Simulation summary

crystal; space group; method; E_form [eV atom⁻¹]
rhombohedral SrCe2O4; R-3m, rhombohedral; r2SCAN; -3.4